Simulation summary

formula & space group & system & method & volume [Å³ per atom] \\
\hline
BeZnSe$_2$ & Cm, No. 8 & - & PBEsol & 19.4 \\
Ru$_2$Co & P$\bar{6}$2m, No. 189 & - & r2SCAN+rVV10 & 12.3 \\
HfTaB$_4$ & Immm, No. 71 & - & r2SCAN+D3(BJ)-ATM+SOC & 9.4 \\
ordered HgSe$_{0.5}$S$_{0.5}$ & P$\bar{4}$m2, No. 115 & - & Stillinger-Weber (force field) & 26.6 \\
NaBrF$_2$ & P6$_3$/mmc, No. 194 & pressurized to 16 GPa & PET-OMAD-S (machine-learned potential) & 13.4 \\
MgPt$_6$Pd & Fm$\bar{3}$m, No. 225 & - & rSCAN & 15.2 \\
ordered Mg$_{0.5}$Cd$_{0.5}$O & R3m, No. 160 & ε$_{biax}$ = +3.6% in the (0001) plane & PET-OMat-S (machine-learned potential) & 15.2 \\
RuNiGe2 & P4/mmm & - & LDA & 12.8 \\